Calculated properties

## ZnLaGe [P63/mmc, no. 194]
r2SCAN meta-GGA results
E_form: -0.79 eV/atom

## RhLa4PS2 [P2/m, no. 10]
r2SCAN+rVV10 results
E_form: -1.82 eV/atom